Simulation summary

According to PBEsol, the band of the antisymmetric Sn-O stretch of OH bonded to Sn (one mode per cell) at the reacting site before the step Sn-O-H* + HfCl4 → Sn-O-HfCl3* + HCl (earlier: SnCl4 binds at O-H and loses Cl as HCl, then H2O replaces the grafted group's Cl with OH, releasing HCl (three times)) on hydroxylated α-cristobalite SiO2(101) (single silanols, 4.9 OH/nm²) (simulation cell of 1.6 nm²) (remark: not checked against measurements; rough, from few k-points) has an in-plane IR intensity per cell (x + y) of 200 km/mol.
According to PBEsol, the band of the bend of CH bonded to two C and Hf (the 5th highest in wavenumber of 6 such; 2 modes per cell) at the reacting site after the step HfCp(NMe2)3 → Hf(C5H5)(NMe2)2* + NMe2* on clean p(2×2)-reconstructed Si(100) surface with asymmetric dimers (simulation cell of 1.2 nm²) (remark: not checked against measurements; the product may have lower forms; rough, from few k-points) has an in-plane IR intensity per cell (x + y) of 73 km/mol.
At the PBEsol level, the band of the Si-O stretch of OH bonded to Ga and Si (one mode per cell) at the reacting site after the step O-SiH2(NHtBu)* + H2O → O-SiH2(OH)* + tBuNH2 (earlier: SiH2(NHtBu)2 binds at O-H and loses NHtBu as tBuNH2) on OH-terminated amorphous InGaZnO4 (6.9 OH nm⁻²) (simulation cell of 1.2 nm²) (remark: not checked against measurements; one small patch, and a learned potential made the glass; the product may have lower forms) shows an infrared intensity I⊥ (per cell, field perpendicular to the surface plane) of 55 km/mol.
At the r²SCAN+rVV10 level, the band of the antisymmetric N-H stretch of weakly hydrogen-bonded NH2 bonded to Hf and Si (the higher in wavenumber of 2 such; one mode per cell) at the reacting site after the step N-H* + N-HfCl3* → (N)2HfCl2* + HCl (earlier: HfCl4 binds at N-H and loses Cl as HCl) on β-Si3N4(0001) surface terminated with 6.0 NH2 and 6.0 NH per nm² (simulation cell of 1.5 nm²) (remark: not checked against measurements; the product may have lower forms) shows an infrared intensity I⊥ (per cell, field perpendicular to the surface plane) of 7.1 km/mol.
According to r²SCAN+rVV10, the band of the S-H stretch of weakly hydrogen-bonded SH bonded to three Zn (one mode per cell) at the reacting site before the step S-H* + HfCl4 → S-HfCl3* + HCl on zinc-blende ZnS(110), with one H2S for each top Zn, a third of them split into SH and H (1.2 nm² cell) (remark: not checked against measurements) has an infrared intensity I⊥ (per cell, field perpendicular to the surface plane) of 4.1 km/mol.
According to rev-vdW-DF2, the band of the umbrella of GeH3 bonded to Ge (one mode per cell) at the reacting site before the step GeH3* → GeH* + H2(g) (at the two atoms of one dimer (Ge-GeH3 and Ge-H)) on otherwise H-covered Ge(001)-2×1 (2.6 nm² cell) (remark: not checked against measurements) has an infrared intensity I⊥ (per cell, field perpendicular to the surface plane) of 110 km/mol.
According to r²SCAN+rVV10, the band of the Si-O stretch of O bonded to Hf and Si (one mode per cell) at the reacting site after the step O-H* + SiH3(NSi2H6) → O-SiH3* + disilazane on hydroxylated (-111) surface of monoclinic HfO2 with 2.3 terminal OH/nm² and 2.3 bridging OH/nm² (simulation cell of 1.3 nm²) (remark: not checked against measurements; the product may have lower forms) has an infrared intensity I⊥ (per cell, field perpendicular to the surface plane) of 4.2 km/mol.
At the rev-vdW-DF2 level, the band of the Ru-S stretch of S bonded to C and three Ru (the lower in wavenumber of 2 such; one mode per cell) at the reacting site after the step EtSH → SEt* + H* (EtSH dissociates at a bond to H) on clean Ru(0001) surface (simulation cell of 1.0 nm²) (remark: not checked against measurements; the product may have lower forms) shows an infrared intensity I⊥ (per cell, field perpendicular to the surface plane) of 0.0 km/mol.